single N-for-O substitution in an amorphous InGaZnO₄ model obtained by cooling at 270 K ps⁻¹, O site, original bond lengths Ga–O 1.83 Å, Zn–O 2.02 Å, In–O 2.14 and 2.21 Å | DD-PBE0 (remark: a learned potential made the glass; not checked against measurements, and a related check on crystals missed; a single hole may be bound too weakly; one site in one model) | correlation energy U -0.02 eV